{"formula": "free-standing (-101) slab of monoclinic (P21/c) HfO2 with 5 cation layers", "case": "pristine surface", "xc": "r2SCAN+rVV10", "remark": "not checked against measurements; the k-mesh can miss a band edge", "ionisation energy (mean of both faces) [eV]": 6.86, "electron affinity (mean of both faces) [eV]": 2.38, "calculated band gap (counting any surface states) [eV]": 4.5}
{"formula": "polar o-phase (Pca21) Hf0.5Zr0.5O2 (101) film with 8 layers of metal ions and vacuum on both sides", "case": "polar c axis, alternating Hf/Zr planes, 3 × (O → 2 F) per 37 Å² surface cell on each side", "xc": "r2SCAN+rVV10", "remark": "the same calculation in HSE06 missed its lab check; the k-mesh can miss a band edge", "ionisation energy (from the bulk band edge, polarization's positive face) [eV]": 8.90, "ionisation energy (from the bulk band edge, polarization's negative face) [eV]": 9.86}
{"formula": "polar o-phase (Pca21) ZrO2 (001) film with 12 layers of metal ions and vacuum on both sides", "case": "polar axis along c, 2 H2O adsorbed on each surface and 1 H⁺ transferred from the positive to the negative surface per 27 Å² cell", "xc": "r2SCAN+rVV10", "remark": "the same calculation in HSE06 missed its lab check; sensitive to the arrangement of H; the k-mesh can miss a band edge", "ionisation energy (from the bulk band edge, polarization's positive face) [eV]": 6.23, "ionisation energy (from the bulk band edge, polarization's negative face) [eV]": 5.29}